First-principles data

## Sr3Pd2Cu (01-11) surface [P-3m1, trigonal]
DFT (r2SCAN) results
remark: perhaps lowered by a distortion
surface energy per unit area: 0.6 J/m2

## 4H-Ge (21-30) surface
DFT (r2SCAN) results
surface energy per unit area: 1.2 J/m2
lab value: Ge (Fd-3m): surface energy = 1.06 J/m² ({111} implied)

## NF3 (11-22) surface [P63mc, hexagonal]
r²SCAN+rVV10 results
surface energy per unit area: 0.1 J/m2

## MgGe (100) surface [P4/mmm, tetragonal]
DFT (r2SCAN) results
surface energy per unit area: 0.4 J/m2